DFT results

Mg$_2$CdZnS$_4$ in Pmn2$_1$, temperature: 600, bands: hse06, doping: 21 / Boltzmann transport at a constant relaxation time (r2SCAN's bands fitted to HSE06's, with spin-orbit coupling) / peak power factor with electrons at 600 K for 10 fs: 5.5 μW/(cm K²) / peak power factor with electrons at 600 K for 10 fs along the best axis: 5.9 μW/(cm K²) / ratio of the best axis's peak power factor with electrons at 600 K to the worst axis's at that doping: 1.2 / Seebeck coefficient with 10²¹ holes per cm³ at 600 K from the bands alone: 147.4 μV/K / conductivity mass with 10²¹ holes per cm³ at 600 K: 1.83 mₑ / complexity factor with 10²¹ holes per cm³ at 600 K: 2.1
cubic cesium titanium(IV) iodide / Boltzmann transport at a constant relaxation time (r2SCAN's bands fitted to HSE06's, with spin-orbit coupling) / peak power factor with electrons at 600 K for 10 fs: 24.0 μW/(cm K²) / peak power factor with electrons at 600 K for 10 fs along the best axis: 24.0 μW/(cm K²) / peak power factor with holes at 600 K for 10 fs: 49.4 μW/(cm K²) / peak power factor with holes at 600 K for 10 fs along the best axis: 49.4 μW/(cm K²) / conductivity mass with 10²¹ electrons per cm³ at 600 K: 3.41 mₑ / Seebeck coefficient with 10²¹ electrons per cm³ at 600 K from the bands alone: -169 μV/K